{"compound": "aqueous cleavage of the Ti-N bond of Ti(OOH)(OH)2-NHTi(OH)3 (a cluster model of titanium nitride in peroxide) by water", "system": "extra explicit H2O: 3, medium: pure water, reaction: hydrolysis", "method": "PBE0-D3(BJ)/SMD//B3LYP-D4", "remark": "this method missed its lab check; includes the metal's uptake of water; the metal may hold too few waters; forms with a further bridge, which can be much lower, were left out", "Gibbs energy of the reactant complex relative to the separated reactants (25 °C) [kJ/mol]": -8.9, "Gibbs energy of the transition state relative to the separated reactants (Ti-O forms, Ti-N breaks and H transfer, 25 °C) [kJ/mol]": 16.4, "Gibbs energy of the product complex relative to the separated reactants (25 °C) [kJ/mol]": -77.8}
{"compound": "aqueous cleavage of the Si-O bond of Si(CH2Cl)(OH)2-OSiH3 (a cluster model of a low-k film or a silane's monolayer) by F⁻", "system": "3 additional explicit water molecules, 1 M etchant, associative mechanism", "method": "PBE0-D3(BJ)/SMD//B3LYP-D4", "remark": "this method missed its lab check", "Gibbs energy of the reactant complex relative to the separated reactants (25 °C) [kJ/mol]": 9.3, "Gibbs energy of the first transition state relative to the separated reactants (Si-F forms, 25 °C) [kJ/mol]": 46.4, "Gibbs energy of the intermediate relative to the separated reactants (adduct, 25 °C) [kJ/mol]": 36.6, "Gibbs energy of the second transition state relative to the separated reactants (Si-O breaks, 25 °C) [kJ/mol]": 63.8, "Gibbs energy of the product complex relative to the separated reactants (25 °C) [kJ/mol]": 30.2}